Calculated properties

Formula; Space group; Case; Theory; (+/0) CTL above the VBM [eV]; (+/0) CTL below the CBM [eV]
HgCd3Te4; P-4m2, #115; indium at the cadmium position (In_Cd), Wyckoff 2f, x = 0.5, y = 0.5, z = 0.25; DFT-HSE06; 1.11; 0.00